First-principles data

- SrAl2As2 (space group P63/mmc), neutral v_Al defect, 40-atom host supercell: DFT-HSE06 calculated ε(lowest unoccupied) − ε(highest occupied) 0.000 eV
- L12 Pd3Sn, Mg_Sn defect, 1/8 substitution: DFT (LDA) highest spin moment of any atom 0.000 μB
- Ni3Ge2 (space group P2/c), Ga_Ge defect (6-fold site), 1/12 substitution: DFT-PBEsol substitution energy E_sub -0.2 eV
- MgZrZn2 (space group P4/mmm), (110) surface, 8.7 Å film: DFT-r2SCAN vacuum work function 3.8 eV
- AgZn2AlSe4 (space group I-42m), Ni substituting for Al, 1 in 5: PET-OMat-S (machine-learned potential) substitution energy E_sub 2.6 eV
- Sr5CaO6 (space group C2/m), (010) surface, 10.8 Å film: DFT (LDA) (remark: doubtful: it includes the strain energy of another functional's geometry) surface formation energy 1.3 J m⁻²
- Zr3RhNi2Ga3 (10-10) (space group P-62m), thickness t = 12.0 Å: HISS calculated band gap Eg 0.0 eV
- BaPt2Zn2 (1 0 0) (space group I4/mmm), thickness t = 8.6 Å: r2SCAN+SOC DOS within ~0.2 eV of EF 0.447 states/eV per atom
- YNi4As2 (space group P42/mnm), neutral v_Y defect, 28-atom host supercell: BEEF-vdW DOS within ~0.4 eV of EF 0.802 states/eV per atom
- BaSr5Pd4Cd4 (space group C2): PET-OMat-S (machine-learned potential) Hill-averaged shear modulus GH 13.41 GPa, modulus of elasticity (Hill average) 35.46 GPa, maximum phonon frequency at Γ (simulation cell) 158.8 cm-1, ΔH_mix relative to Ba3Pd2Cd2 (Immm) and Sr3Pd2Cd2 (Immm) 4.611 meV/atom, Voigt-Reuss-Hill Poisson ratio ν_VRH 0.322, aggregate compressional wave velocity VP 3.014 km/s
- In4Ga2As5Sb (space group P2), neutral v_Ga defect, relative to the pure elements, supercell of 24 atoms: DFT-r2SCAN formation enthalpy 3.4 eV
- NaSrGaF6 (space group P312), O_F defect, 5.56% O-doped: DFT-r2SCAN total magnetic moment per cell 1 μB, highest spin moment of any atom 0.838 μB